Simulation summary

| compound | symmetry | case | method | remark | result |
|---|---|---|---|---|---|
| MgO | Fm-3m | B on Mg's site next to F on O's site, charge +1, Cs symmetry, local vibrational mode: the highest of 3, mainly a stretch of O-B | PBEsol at r²SCAN's lattice | its lab check passed, but had no case like this | mode frequency (harmonic) 816 cm^-1 |
| Al | Fm-3m | Si-F pair (Si on Al's site and F off-centre on a vacant Al site), 108-site supercell, 3.27 Å apart, on lattice sites 3.99 Å apart, sharing 2 host neighbours, F beside 3 Al | r²SCAN | - | excess relaxation volume of the pair over the two separated defects combined 0.1 Å³; max. displacement of a matrix atom 0.18 Å; Si Bader charge -1.63 e; d_min(Si-Al) 2.75 Å; displacement of Si from the ideal lattice site 0.03 Å; F Bader charge -1.04 e |